Calculated properties

Zr5N2 (C2/c)
functional: DFT-r2SCAN
heat of formation: -1.17 eV/atom